First-principles data

* pristine W(110), Cl atom (bonded to 3 W of the surface) of the adsorbed product of the step BCl3 → BCl2* + Cl*, surface coverage 0.88 nm⁻²: r2SCAN ΔSCF on r2SCAN+rVV10 geometries (remark: not checked against measurements; the product may have lower forms) core-level Cl 2p3/2 binding-energy shift (relative to Cl bonded to B in gaseous BCl3, after adding the adsorbate-free surface's work function) -2.32 eV, initial-state part of the Cl 2p3/2 shift (relative to Cl bonded to B in gaseous BCl3, after adding the adsorbate-free surface's work function) 1.16 eV, final-state (screening) part of the Cl 2p3/2 shift (relative to Cl bonded to B in gaseous BCl3, after adding the adsorbate-free surface's work function) -3.48 eV
* amorphous oxide of In and Ga in the atomic ratio 1:5, Ga atom (bonded to 5 O; 3.21 Å from the defect) at an O vacancy (charge +2; the missing O was bonded to 3 Ga; nearest metals Ga at 1.8 Å, Ga at 2.0 Å, Ga at 2.3 Å, Ga at 2.5 Å and Ga at 3.2 Å): HSE06 on r2SCAN geometries (remark: such values missed their lab check; a learned potential made the glass; includes a lasting rearrangement of the glass) quadrupole coupling C_Q of ⁷¹Ga 27.8 MHz